Calculated properties

compound, symmetry, method, volume [Å³ per atom]
As12 Mg1 Sb4 Si8 Zn7, P1, r²SCANh, 23